isolated neutral Ca–Cu atom pair, lowest electronic state found, unrestricted calculation
functional: scalar-relativistic r²SCAN
net number of unpaired electrons at 0.2 Å: 5
net number of unpaired electrons at 0.25 Å: 1
net number of unpaired electrons at 0.3 Å: 1
net number of unpaired electrons at 0.35 Å: 1
net number of unpaired electrons at 0.4 Å: 1
net number of unpaired electrons at 0.45 Å: 1

isolated neutral Fe–Ru atom pair, lowest electronic state found, unrestricted calculation
functional: scalar-relativistic r²SCAN
net number of unpaired electrons at 0.6 Å: 2
net number of unpaired electrons at 0.7 Å: 4
net number of unpaired electrons at 0.8 Å: 4
net number of unpaired electrons at 0.9 Å: 4
net number of unpaired electrons at 1 Å: 2
net number of unpaired electrons at 1.1 Å: 2

an isolated pair of neutral As and Nb atoms, lowest electronic state found, spin-unrestricted
functional: scalar-relativistic MP2
remark: unlike r2SCAN's
net number of unpaired electrons at 1.1 Å: 0.00
net number of unpaired electrons at 1.2 Å: 0.00
net number of unpaired electrons at 1.8 Å: 0.00
net number of unpaired electrons at 2 Å: 0.00
net number of unpaired electrons at 2.2 Å: 0.00

isolated neutral Si–Hf atom pair, lowest electronic state found, unrestricted calculation
functional: scalar-relativistic MP2
remark: less sure, as one determinant describes the pair poorly; unlike r2SCAN's
net number of unpaired electrons at 1.6 Å: 0.00

isolated neutral N–Ar atom pair, lowest electronic state found, unrestricted calculation
functional: scalar-relativistic MP2
remark: unlike r2SCAN's
net number of unpaired electrons at 1.8 Å: 3

isolated neutral F–Ge atom pair, lowest electronic state found, unrestricted calculation
functional: scalar-relativistic r²SCAN
net number of unpaired electrons at 1 Å: 1
net number of unpaired electrons at 1.1 Å: 1
net number of unpaired electrons at 1.2 Å: 1
net number of unpaired electrons at 1.3 Å: 1
net number of unpaired electrons at 1.4 Å: 1
net number of unpaired electrons at 1.5 Å: 1

isolated neutral Fe–Cd atom pair, lowest electronic state found, unrestricted calculation
functional: scalar-relativistic r²SCAN
net number of unpaired electrons at 0.3 Å: 0.00
net number of unpaired electrons at 0.35 Å: 0.00
net number of unpaired electrons at 0.4 Å: 0.00
net number of unpaired electrons at 0.45 Å: 0.00
net number of unpaired electrons at 0.6 Å: 0.00
net number of unpaired electrons at 0.7 Å: 0.00

isolated neutral Mn–Rb atom pair, lowest electronic state found, unrestricted calculation
functional: scalar-relativistic r²SCAN
net number of unpaired electrons at 0.25 Å: 0.00
net number of unpaired electrons at 0.3 Å: 0.00
net number of unpaired electrons at 0.35 Å: 4
net number of unpaired electrons at 0.4 Å: 4
net number of unpaired electrons at 0.45 Å: 4
net number of unpaired electrons at 0.5 Å: 0.00

isolated neutral P–Hg atom pair, lowest electronic state found, unrestricted calculation
functional: scalar-relativistic r²SCAN
net number of unpaired electrons at 2 Å: 1
net number of unpaired electrons at 2.2 Å: 3
net number of unpaired electrons at 2.4 Å: 3
net number of unpaired electrons at 2.6 Å: 3

isolated neutral Zn–Hg atom pair, lowest electronic state found, unrestricted calculation
functional: scalar-relativistic Hartree-Fock
remark: unlike r2SCAN's
net number of unpaired electrons at 1.4 Å: 2
net number of unpaired electrons at 1.5 Å: 2
net number of unpaired electrons at 1.6 Å: 2

isolated neutral Ca–Hg atom pair, lowest electronic state found, unrestricted calculation
functional: scalar-relativistic Hartree-Fock
remark: unlike r2SCAN's
net number of unpaired electrons at 0.45 Å: 4

an isolated pair of neutral Zn and La atoms, lowest electronic state found, spin-unrestricted
functional: scalar-relativistic LDA
remark: unlike r2SCAN's
net number of unpaired electrons at 1.8 Å: 3

isolated neutral Na–I atom pair, lowest electronic state found, unrestricted calculation
functional: scalar-relativistic Hartree-Fock
remark: unlike r2SCAN's
net number of unpaired electrons at 0.2 Å: 2
net number of unpaired electrons at 0.6 Å: 2

isolated neutral Zn–In atom pair, lowest electronic state found, unrestricted calculation
functional: scalar-relativistic Hartree-Fock
remark: unlike r2SCAN's
net number of unpaired electrons at 1.6 Å: 3
net number of unpaired electrons at 1.8 Å: 3

an isolated pair of neutral Mg and Ar atoms, lowest electronic state found, spin-unrestricted
functional: scalar-relativistic Hartree-Fock
remark: unlike r2SCAN's
net number of unpaired electrons at 0.4 Å: 2

isolated neutral O–La atom pair, lowest electronic state found, unrestricted calculation
functional: scalar-relativistic r²SCAN
net number of unpaired electrons at 0.2 Å: 1
net number of unpaired electrons at 0.25 Å: 1
net number of unpaired electrons at 0.3 Å: 1
net number of unpaired electrons at 0.4 Å: 3
net number of unpaired electrons at 0.45 Å: 3
net number of unpaired electrons at 0.5 Å: 3

an isolated pair of neutral Li and In atoms, lowest electronic state found, spin-unrestricted
functional: scalar-relativistic ωB97M-V
remark: unlike r2SCAN's
net number of unpaired electrons at 2.4 Å: 0.00

an isolated pair of neutral Be and Rb atoms, lowest electronic state found, spin-unrestricted
functional: scalar-relativistic CCSD(T)
remark: unlike r2SCAN's
net number of unpaired electrons at 0.8 Å: 1
net number of unpaired electrons at 1.1 Å: 1
net number of unpaired electrons at 1.2 Å: 1
net number of unpaired electrons at 1.3 Å: 1
net number of unpaired electrons at 1.4 Å: 1
net number of unpaired electrons at 1.5 Å: 1

an isolated pair of neutral Cl and Co atoms, lowest electronic state found, spin-unrestricted
functional: scalar-relativistic LDA
remark: unlike r2SCAN's
net number of unpaired electrons at 0.3 Å: 2

isolated neutral Be–Zr atom pair, lowest electronic state found, unrestricted calculation
functional: scalar-relativistic r²SCAN
net number of unpaired electrons at 1.5 Å: 0.00
net number of unpaired electrons at 1.6 Å: 0.00

an isolated pair of neutral Rh and Xe atoms, lowest electronic state found, spin-unrestricted
functional: scalar-relativistic r²SCAN
net number of unpaired electrons at 0.35 Å: 1
net number of unpaired electrons at 0.4 Å: 1
net number of unpaired electrons at 0.45 Å: 1
net number of unpaired electrons at 0.5 Å: 1
net number of unpaired electrons at 0.6 Å: 1
net number of unpaired electrons at 0.7 Å: 1

isolated neutral Os–Pb atom pair, lowest electronic state found, unrestricted calculation
functional: scalar-relativistic PBE0
remark: unlike r2SCAN's
net number of unpaired electrons at 0.5 Å: 0.00

isolated neutral O–Nb atom pair, lowest electronic state found, unrestricted calculation
functional: scalar-relativistic Hartree-Fock
remark: unlike r2SCAN's
net number of unpaired electrons at 0.7 Å: 3

isolated neutral Ta–Pt atom pair, lowest electronic state found, unrestricted calculation
functional: scalar-relativistic LDA
remark: unlike r2SCAN's
net number of unpaired electrons at 1.4 Å: 1

an isolated pair of neutral Fe and Br atoms, lowest electronic state found, spin-unrestricted
functional: scalar-relativistic PBE0
remark: unlike r2SCAN's
net number of unpaired electrons at 0.4 Å: 1

isolated neutral Mn–Se atom pair, lowest electronic state found, unrestricted calculation
functional: scalar-relativistic LDA
remark: unlike r2SCAN's
net number of unpaired electrons at 1 Å: 1
net number of unpaired electrons at 1.1 Å: 1
net number of unpaired electrons at 1.2 Å: 1
net number of unpaired electrons at 1.3 Å: 1
net number of unpaired electrons at 1.4 Å: 3

isolated neutral Na–Mg atom pair, lowest electronic state found, unrestricted calculation
functional: scalar-relativistic r²SCAN
net number of unpaired electrons at 1.4 Å: 1
net number of unpaired electrons at 1.5 Å: 1
net number of unpaired electrons at 1.6 Å: 1
net number of unpaired electrons at 1.8 Å: 1
net number of unpaired electrons at 2 Å: 1
net number of unpaired electrons at 2.2 Å: 1

isolated neutral Ga–Cs atom pair, lowest electronic state found, unrestricted calculation
functional: scalar-relativistic r²SCAN
net number of unpaired electrons at 2.6 Å: 2
net number of unpaired electrons at 2.8 Å: 2

isolated neutral Al–Ti atom pair, lowest electronic state found, unrestricted calculation
functional: scalar-relativistic MP2
remark: less sure, as one determinant describes the pair poorly; unlike r2SCAN's
net number of unpaired electrons at 0.8 Å: 1
net number of unpaired electrons at 1.1 Å: 5

an isolated pair of neutral Co and Sr atoms, lowest electronic state found, spin-unrestricted
functional: scalar-relativistic r²SCAN
remark: spin-contaminated, so the true ground state's may differ
net number of unpaired electrons at 0.6 Å: 1
net number of unpaired electrons at 2 Å: 1
net number of unpaired electrons at 2.2 Å: 1

isolated neutral B–Tc atom pair, lowest electronic state found, unrestricted calculation
functional: scalar-relativistic MP2
remark: unlike r2SCAN's
net number of unpaired electrons at 0.9 Å: 0.00

isolated neutral Cl–Zr atom pair, lowest electronic state found, unrestricted calculation
functional: scalar-relativistic ωB97M-V
remark: unlike r2SCAN's
net number of unpaired electrons at 0.3 Å: 1
net number of unpaired electrons at 1 Å: 1
net number of unpaired electrons at 1.1 Å: 3
net number of unpaired electrons at 1.3 Å: 1
net number of unpaired electrons at 2 Å: 1